DFT results

When an interstitial O2 molecule in amorphous InGaZnO4 of low density (4.75 g/cm³) (at a site beside a void where it rests at charge 0 as a triplet O2 molecule, with O bonded to no metal, and O bonded to no metal) is calculated with HSE06 (relaxed in HSE06) (remark: a learned potential made the glass; not checked against measurements, and a related check on crystals missed; one site in one model; includes a lasting rearrangement of the glass), the transition level ε(−/2−) measured down from the CBM is -0.22 eV.